Calculated properties

We ran RPBE on β′-NbRu and found that its density of electronic states g(E) within roughly 0.2 eV on either side of the Fermi level is 1.236 states/eV per atom and its mean Fermi velocity ⟨vF⟩ is 4.277 10⁵ m/s. We ran revPBE on VIr3 (space group Pm-3m) (on the lattice of VPt3) and found that its density of electronic states g(E) within roughly 0.2 eV on either side of the Fermi level is 0.635 states/eV per atom and its mean Fermi velocity ⟨vF⟩ is 4.225 10⁵ m/s. We ran GGA-PBE on Ta2CSi (space group Pmm2) (at the lattice parameters of Hf2CSi) and found that its density of electronic states g(E) within roughly 0.2 eV on either side of the Fermi level is 0.626 states/eV per atom and its mean Fermi velocity ⟨vF⟩ is 2.741 10⁵ m/s. When W3Ag (space group P2/m) is calculated with GGA-PBE, the density of electronic states g(E) within roughly 0.2 eV on either side of the Fermi level is 0.652 states/eV per atom.